6-atom Sn cluster on the bare RuO2(110) surface, lowest heaped or upright form
functional: PBEsol
remark: the slab's magnetism may be an artefact
shortest Sn-Sn distance within the cluster: 2.89 Å
shortest distance to a surface O atom: 2.06 Å
net Bader charge on the cluster: 3.59 e
net Hirshfeld spin moment on the cluster: 0.0 μB
adhesion energy against the free cluster frozen in this shape (positive if bound): 10.91 eV

Sn_5 cluster adsorbed on Ag(111), lowest flat-lying form
functional: r2SCAN+rVV10
shortest Sn-Sn distance within the cluster: 2.95 Å
shortest distance to a surface Ag atom: 2.82 Å
net Bader charge on the cluster: 0.75 e
net Hirshfeld spin moment on the cluster: 0.0 μB
adhesion energy against the free cluster frozen in this shape (positive if bound): 7.20 eV